compound & case & functional & remark & result \\
\hline
Se/1H-MoS2 (one Se atom, pristine free-standing monolayer) & at the penetration transition state & r2SCAN+rVV10 & bonds of the sheet break open; the guest pulls one of the sheet's atoms from its place & distance from the midplane of the sheet 0.00 Å; Bader effective charge of Se -0.16 e; magnetic moment of Se inside the projector-augmented-wave sphere 0.00 Bohr magnetons; shortest distance between the guest Se and the Mo atoms of the sheet 2.33 Å; shortest distance between the guest Se and the S atoms of the sheet 2.35 Å; displacement of the most displaced sheet atom 0.91 Å \\
Cl-terminated Si(111) (initially one Cl per surface Si) with 2.6 Cl atoms per nm² replaced by F & recoil ejection of F from the surface, 6.708 eV F recoil perpendicular to and away from the surface, site 0.45 Å below the outermost atom, 1 F–Si surface bond, cell area 1.15 nm², 0 K, one run & r2SCAN molecular dynamics & - & E_kin,⊥ of the F atom at 6.86 fs 4.95 eV; E_kin,⊥ of the F atom at 15.3 fs 3.00 eV; E_kin,⊥ of the F atom at 24.26 fs 1.85 eV; E_kin,⊥ of the F atom at 38.11 fs 1.13 eV; E_kin,⊥ of the F atom at 55.44 fs 0.79 eV \\